Ga3RhSr2 (P63/mmc); r2SCAN; mean Bader effective charge Q_B of Sr: 1.27 e; mean Bader effective charge Q_B of Rh: -1.13 e; mean Bader effective charge Q_B of Ga: -0.47 e
Ga3CuPt4Ba2 (P-4m2); r2SCAN; mean Bader effective charge Q_B of Ba: 1.31 e; mean Bader effective charge Q_B of Pt: -1.06 e; mean Bader effective charge Q_B of Cu: 0.13 e; mean Bader effective charge Q_B of Ga: 0.51 e
olivine-type lithium manganese arsenate; r2SCAN+U; mean Bader effective charge Q_B of Li: 0.91 e; mean Bader effective charge Q_B of Mn: 1.59 e; mean Bader effective charge Q_B of As: 2.77 e; mean Bader effective charge Q_B of O: -1.32 e
Rh12YB6 (R-3m); r2SCAN; mean Bader effective charge Q_B of Y: 1.92 e; mean Bader effective charge Q_B of Rh: -0.17 e; mean Bader effective charge Q_B of B: 0.03 e
Pd7SnAs2Te2 (I4/mmm); r2SCAN; mean Bader effective charge Q_B of Pd: -0.19 e; mean Bader effective charge Q_B of Sn: 0.82 e; mean Bader effective charge Q_B of As: 0.16 e; mean Bader effective charge Q_B of Te: 0.11 e
AuGe2Te2 (C2/c); r2SCAN+rVV10; mean Bader effective charge Q_B of Au: -0.51 e; mean Bader effective charge Q_B of Ge: 0.43 e; mean Bader effective charge Q_B of Te: -0.18 e
YbAg (Pm-3m); r2SCAN; mean Bader effective charge Q_B of Yb: 1.28 e; mean Bader effective charge Q_B of Ag: -1.28 e
CoLiNaBr4 (I-4); r2SCAN+U+rVV10; mean Bader effective charge Q_B of Na: 0.88 e; mean Bader effective charge Q_B of Li: 0.90 e; mean Bader effective charge Q_B of Co: 1.09 e; mean Bader effective charge Q_B of Br: -0.72 e
Mg3Pd4As (R-3m); r2SCAN; mean Bader effective charge Q_B of Mg: 1.60 e; mean Bader effective charge Q_B of Pd: -1.12 e; mean Bader effective charge Q_B of As: -0.30 e
C10H15N5O2 (P-1); r2SCAN+rVV10; mean Bader effective charge Q_B of C: 0.45 e; mean Bader effective charge Q_B of H: 0.07 e; mean Bader effective charge Q_B of O: -1.19 e; mean Bader effective charge Q_B of N: -0.64 e
kesterite-type copper zinc germanium sulfide; r2SCAN; mean Bader effective charge Q_B of Cu: 0.54 e; mean Bader effective charge Q_B of Zn: 0.95 e; mean Bader effective charge Q_B of Ge: 1.36 e; mean Bader effective charge Q_B of S: -0.85 e
RbPSe3 (P3121); r2SCAN+rVV10; mean Bader effective charge Q_B of Rb: 0.82 e; mean Bader effective charge Q_B of P: 0.43 e; mean Bader effective charge Q_B of Se: -0.42 e
ZrScBa2Se6 (Fm-3m); r2SCAN+rVV10; mean Bader effective charge Q_B of Ba: 1.55 e; mean Bader effective charge Q_B of Sc: 1.78 e; mean Bader effective charge Q_B of Zr: 2.06 e; mean Bader effective charge Q_B of Se: -1.16 e
ZnLa (Pnma); r2SCAN; mean Bader effective charge Q_B of La: 1.08 e; mean Bader effective charge Q_B of Zn: -1.08 e
Mn2CoSb (Imm2); r2SCAN; mean Bader effective charge Q_B of Mn: 0.43 e; mean Bader effective charge Q_B of Co: -0.21 e; mean Bader effective charge Q_B of Sb: -0.65 e
NiSc2Si2 (C2/m); r2SCAN; mean Bader effective charge Q_B of Sc: 1.52 e; mean Bader effective charge Q_B of Ni: -0.87 e; mean Bader effective charge Q_B of Si: -1.08 e